First-principles data

Formula	Symmetry	Case	Method	Volume [Å³/atom]
TaGeAs	P3212	-	HSE12s	16.2
chalcopyrite zinc tin nitride	-	+1% biaxial strain in the (001) plane	PBEsol	13.5